We ran rev-vdW-DF2 on the reaction CH₃N(CH₂)CH₂* → CH₂NCH₂* + CH₃* on Al/Cu-terminated η2-CuAl(001) (axes b < c < a) (remark: this method missed its lab check; a stray imaginary mode, so a lower structure may lie near) and found that its activation barrier from the adsorbed reactant is 1.82 eV.
When the reaction Al(N(CH3)2)Cl2* → Al(N(CH3)2)Cl* + Cl* on Al/Ru-terminated RuAl(110) is calculated with optB88-vdW//rev-vdW-DF2 (remark: the same calculation in rev-vdW-DF2 missed its lab check), the activation barrier from the adsorbed reactant is 0.13 eV and the energy of the transition state relative to the gas-phase reactant is -2.48 eV.